Calculated properties

hybrid DFT (HSE06) run on trigonal BAl₃N₄ [P3m1] finished: theoretical energy band gap = 5.52 eV